First-principles data

* Cd2AsBr (#156): GGA-PBEsol near-Fermi-level density of states (DOS, window half-width ≈ 0.2 eV) 0.152 states/eV per atom, average Fermi velocity 4.275 10⁵ m/s
* AlRu, (110) film, about 8 Å thick, with Ti for the outermost Al: GGA-PBEsol near-Fermi-level density of states (DOS, window half-width ≈ 0.2 eV) 0.804 states/eV per atom
* CoAl5 (P2/m), (001) surface, 19.4 Å film: GGA-PBEsol near-Fermi-level density of states (DOS, window half-width ≈ 0.2 eV) 0.496 states/eV per atom
* ordered TaS0.5Se1.5 (#160), isolated sheet, 1 layer: PBE+D3(BJ) near-Fermi-level density of states (DOS, window half-width ≈ 0.2 eV) 0.760 states/eV per atom
* MgAl(11-20) slab (#166), 9.2 Å film: GGA-PBE near-Fermi-level density of states (DOS, window half-width ≈ 0.2 eV) 0.413 states/eV per atom
* bct tin(110) slab (#139), 20.1 Å film: LDA near-Fermi-level density of states (DOS, window half-width ≈ 0.2 eV) 0.561 states/eV per atom
* CeIr2P2 (#129): LDA near-Fermi-level density of states (DOS, window half-width ≈ 0.2 eV) 0.608 states/eV per atom
* PdSn4 (Ccce): r²SCAN near-Fermi-level density of states (DOS, window half-width ≈ 0.2 eV) 0.317 states/eV per atom
* 1T-titanium diselenide, isolated sheet, 1 layer: optB88-vdW near-Fermi-level density of states (DOS, window half-width ≈ 0.2 eV) 0.235 states/eV per atom
* Co2ZrSi2(100) slab (#139), 7.4 Å film: GGA-PBE near-Fermi-level density of states (DOS, window half-width ≈ 0.2 eV) 0.996 states/eV per atom
* FeB-type hafnium monosilicide(001) slab, 12.9 Å film: GGA-PBEsol near-Fermi-level density of states (DOS, window half-width ≈ 0.2 eV) 0.598 states/eV per atom
* Hf5ZrN6(100) slab (#12), 6.8 Å film: rev-vdW-DF2 near-Fermi-level density of states (DOS, window half-width ≈ 0.2 eV) 0.347 states/eV per atom